r2SCAN meta-GGA predicts that Cu2MgTiS4 (I-42m, No. 121) has a mean Bader charge (Cu) of 0.57 e, a mean Bader charge (Mg) of 1.68 e, a mean Bader charge (Ti) of 1.78 e and a mean Bader charge (S) of -1.15 e.

r2SCAN+rVV10 gives C14H28CoN2O16P4 (P-1, No. 2) a field gradient Vzz (N) of 2.52 ×10²¹ V/m², a field gradient's asymmetry (N) of 0.64, a quadrupole coupling size (N) of 1.24 MHz, a highest NQR line (N) of 1.13 MHz, a field gradient Vzz (Co) of 10.3 ×10²¹ V/m² and a field gradient's asymmetry (Co) of 0.47.